Simulation summary

formula	space group	method	remark	B/G	longitudinal sound velocity [km s⁻¹]	transverse sound velocity [km s⁻¹]	average acoustic velocity [km s⁻¹]	Debye temperature T$_D$ [K]	lower limit of lattice thermal conductivity [W/(m K)]
RuIrP	F$\bar{4}$3m	r2SCAN meta-GGA	metallic, and in good metals electrons carry most of the heat	3.34	5.57	2.58	2.90	358	1.0
tavorite iron fluorosulfate	P$\bar{1}$	r2SCAN+U	-	1.61	5.52	3.22	3.57	462	1.3
Mn$_{12}$Fe$_{17}$	I$\bar{4}$3m	r2SCAN meta-GGA	metallic, and in good metals electrons carry most of the heat	1.86	5.15	2.88	3.21	413	1.1
CaMg8Rh4	I4/mmm	r2SCAN meta-GGA	metallic, and in good metals electrons carry most of the heat	2.35	5.23	2.72	3.05	343	0.85
ZnGeAsP	I2$_1$2$_1$2$_1$	r2SCAN meta-GGA	-	1.56	5.46	3.21	3.56	383	0.86
GdFe(CN)6·4H2O	Cmcm	r2SCAN+rVV10	-	3.14	4.78	2.26	2.55	331	0.99
Sr$_3$Ir$_4$Si$_4$	I$\bar{4}$3m	r2SCAN meta-GGA	metallic, and in good metals electrons carry most of the heat	2.15	4.94	2.65	2.96	327	0.78
YZrGa$_6$	P4/mmm	r2SCAN meta-GGA	metallic, and in good metals electrons carry most of the heat	2.32	4.46	2.33	2.61	296	0.74